Relaxed structures from a DFT study of a free-standing (100) film of 4 cation layers cut from non-polar orthorhombic (Pbcn) ZrO2; indexed on a 5.0 × 5.6 × 5.2 Å cell, bare

They can include metastable forms, forms that only their symmetry keeps from distorting, and reference structures, such as a clean host or a free molecule. Many lattices were held, and may come from another functional. Learned potentials proposed many of the starting structures, and made any amorphous part.

A film (16 O and 8 Zr atoms), relaxed in r2SCAN+rVV10:
24
Lattice="5.183 0 0 0 5.615 0 0 0 23.1" pbc="T T F"
O 0.083 0.25 7.003
O 2.674 5.235 7.003
Zr 3.759 0.921 8.054
Zr 1.168 4.564 8.054
O 5.028 2.647 8.821
O 2.436 2.839 8.821
O 4.903 5.488 9.45
O 2.312 5.612 9.45
Zr 1.14 1.646 10.229
Zr 3.731 3.841 10.229
O 3.093 2.04 11.166
O 0.502 3.447 11.166
O 0.502 0.639 11.933
O 3.093 4.848 11.933
Zr 3.733 1.033 12.87
Zr 1.142 4.453 12.87
O 4.906 2.68 13.65
O 2.314 2.805 13.649
O 2.439 0.033 14.278
O 5.03 5.453 14.278
Zr 1.171 1.756 15.044
Zr 3.763 3.727 15.047
O 2.676 2.428 16.096
O 0.085 3.054 16.097
